DFT results

[PBEsol on r²SCAN geometries] AlNTi₂ in P6₃/mmc, No. 194, vacancy-mediated migration of Rh, Al-site substitutional–vacancy pair, vacancy also on the Al site (remark: the same calculation in r2SCAN missed its lab check; diffusion in real samples may be far faster): activation energy of diffusion with equilibrium vacancies, referenced to bulk Al = 4.06 eV
[HSE06 on r²SCAN geometries] amorphous Ga-Zn oxide (Ga:Zn = 1:2), H atom (of a hydroxyl; nearest O at 0.982 and 1.80 Å; its O has Ga at 1.92 Å (which has 4 O), Zn at 2.03 Å (4 O), Zn at 2.25 Å (5 O)) at an O vacancy holding two H (charge +2; as one H on metal and a hydroxyl; the missing O was bonded to 4 Zn; nearest metals Zn at 1.8 Å, Zn at 1.9 Å, Zn at 2.1 Å, Zn at 2.4 Å and Zn at 3.4 Å) (remark: such values missed their lab check, which had only other elements; a learned potential made the glass): C_Q (e²qQ/h) of ²H = 0.237 MHz, asymmetry parameter η of the electric field gradient tensor = 0.08
[r²SCAN+rVV10//rev-vdW-DF2] the reaction H2* + F* → HF* + H* on Ru/Si-terminated CsCl-type RuSi(110) precovered with 15.4 F per nm², 0.97 nm² cell (remark: the same calculation in rev-vdW-DF2 missed its lab check on clean surfaces' barriers; the surface itself rearranges; the layer rearranges into a lower form than its reference; an adsorbed state may be short-lived; the layer has a lower arrangement that the search missed; the search may have missed a lower arrangement of the layer; may include a further rebuilding of the surface; the layer is metastable): activation energy relative to the separately adsorbed reactants = 0.66 eV, reverse barrier height, Eb,rev, from products at infinite separation on the surface = 1.18 eV
[r²SCAN] polar orthorhombic (Pca21) ZrO₂ with Y on 12.5% of the cation sites and compensating vacancies on 3.12% of the O sites, film orientation (001), 0% biaxial strain, Zr₂₈Y₄O₆₂ simulation cell, one quasi-random structure (remark: not checked against measurements; a more distorted form of the stress-free polar phase is lower): calculated band-gap energy (counting any defect levels) = 3.9 eV
[PBEsol ΔSCF on r²SCAN+rVV10 geometries] H-terminated 4H-SiC(0001̄) (one H per surface C), O atom (bonded to C and Si of the surface) of adsorbed atomic O, surface concentration Γ = 1.02 nm⁻² (remark: at best metastable, as a reacted form is lower; a bond of the surface opens): O 1s binding energy (referenced to the vacuum level of the adsorbate-free surface, calibrated to one measured line) = 534.77 eV
[PBE0-D3(BJ)//ωB97X-D3(BJ)] the gas-phase dissociative ionization e⁻ + MgCp(NHtBu) → Mg(NHtBu)⁺ (rearranged) + Cp + 2 e⁻ (remark: not checked against measurements): thermochemical reaction threshold ΔE(0 K) = 10.14 eV
[PBEsol on r²SCAN geometries] rearranged form of amorphous HfO2 with F, then modified (added HF: 1.7 per nm²), recoil ejection of HfF from the surface, kick along the outward normal to the group HfF as a whole, which has 4 Hf-F and 1 Hf-O bonds to the surface and whose Hf lies 1.84 Å below the highest atom, 1.19 nm² cell at 0 K (remark: not checked against measurements; a learned potential made the glass): energy to remove a neutral HfF fragment to infinity without any relaxation = 19.67 eV
[RPBE on r²SCAN geometries] titanium disilicide in Fddd, No. 70, Ca atom occupying a Si lattice site (Ca_Si), element-rich limits at μi = μi(pure element) or where a vacancy formation energy reaches zero, other compounds neglected (remark: not checked against measurements): dissolution energy of Ca from bulk Ca (Ti-rich) = 2.28 eV, dissolution energy of Ca from bulk Ca (Si-rich) = 3.05 eV